Calculated properties

MgZnSe2 (Pmma, orthorhombic) was studied in vdW-DF-cx, where its calculated smallest direct gap equals 1.521 eV.